Calculated properties

According to DFT (r2SCAN), the (107)[010] symmetric tilt GB in C11b-structure WSi2 has a nearest-neighbour Si–Si spacing (minimum) of 2.25 angstrom, a minimum Si-W distance of 2.50 angstrom and a nearest-neighbour W–W spacing (minimum) of 3.12 angstrom.
At the DFT (r2SCAN) level, an ordered alloy with tin at a site fraction x = 1/8 on the silicon sublattice of Si (No. 227) (electrically neutral P-43m cell of Si7Sn, tensile test along [111], fully relaxed apart from the imposed strain) shows a d_min(Si–Si) at peak stress (neighbor pairs of the unstrained lattice) of 2.4 angstrom, a length of the longest original Si–Si bond at the stress maximum of 2.80 angstrom, a d_min(Si–Sn) at peak stress (neighbor pairs of the unstrained lattice) of 2.58 angstrom and a largest separation of initially neighbouring silicon and tin atoms at the highest stress reached of 2.82 angstrom.